DFT results

formula & space group & method & V/N [Å³ per atom] \\
\hline
Co$_{3}$LiMgSn$_{3}$ & P-3m1, trigonal & r²SCAN & 17.5 \\